First-principles data

trigonal MoCl6 (space group P-31m), 0.5 GPa; LDA; frequency of the lowest Γ-point optical mode (negative values denote imaginary frequencies): 83.17 1/cm
Ti3MoGe2 (space group P-3m1); rev-vdW-DF2; near-Fermi-level density of states (DOS, window half-width ≈ 0.2 eV): 0.737 states/eV per atom
SrHSI (space group P63mc); r²SCAN; CBM effective mass: 0.63 m₀
orthorhombic Ga5N2Sb3 (space group Imm2); r²SCAN; density ρ: 6.533 g cm⁻³; average nearest-neighbor distance: 2.301 Å; unit-cell edge length a: 3.249 Å; b-axis length: 22.72 Å; cell parameter along the c axis: 5.108 Å; mean bond length between the Sb site and its 4 nearest neighbours: 2.836 Å
Mg2Hg2Te3Se (space group Fmm2); PET-MAD-S 1.6 (machine-learned potential); formation energy: -0.69 eV atom⁻¹
orthorhombic Ba2Au3Si (space group Pmm2); BEEF-vdW; formation energy: -0.67 eV atom⁻¹
monoclinic Mg4CdZnO6 (space group C2/m); GGA-PBEsol; hole effective mass m_h* harmonically averaged over directions: 1.018 m₀; Hill shear modulus: 84.36 GPa; modulus of elasticity (Hill average): 214.7 GPa; Poisson's ratio ν_H in the Hill approximation: 0.272; longitudinal sound speed in the polycrystalline material: 7.263 km s⁻¹
orthorhombic RbPSSe2 (space group Immm); PET-OMAD-S (machine-learned potential) (remark: without LO-TO splitting); ω_max(Γ): 505 1/cm
Ag2Au2TeSe (space group Cmm2); HSE06+D3(BJ); calculated bandgap: 0.72 eV
monoclinic Bi2Se2IBr (space group Pm); PET-OMat-S+D3(BJ) (machine-learned potential); average volume per atom: 33.0 Å^3/atom
stannite Cu2HgGeS4 (space group I-42m), +1.12% shear deformation between [001] and [110]; GGA-PBEsol (remark: without LO-TO splitting); ω_max(Γ): 367 1/cm
hexagonal TaIrNi (space group P63/mmc); HSE (remark: without LO-TO splitting); ω_max(Γ): 242 1/cm